First-principles data

transition-state theory on r2SCAN+rVV10 predicts that MoCl5 adsorbed on a full inhibitor layer of ethanethiol (bound by EtSH → C2H5S* + ½ H2; 6.1 per nm²), less one molecule per cell, on bare W(110) (1.48 nm² cell, gas at 10 Pa) (remark: not checked against measurements; the inhibitors move aside, over an unknown barrier; with estimated vibrations) has a log10 θ_mol,eq (fractional, non-reactive) at 400 °C of 0.0. ωB97M-V/SMD//B3LYP-D4 with no outer waters predicts that [Cu(C4H13N3)(H2O)]⁺ dissolved in water (roughly tetrahedral, singlet, ligand bound by 3 amine N; ligand, in any protonation state: diethylenetriamine) has an ε_HOMO of -7.619 eV, a lowest unoccupied MO energy (orbital may be spatially diffuse) of 0.722 eV, a solvation energy from a continuum solvent model of -219.6 kJ/mol and a dipole moment μ about the centre of mass of 2.18 D.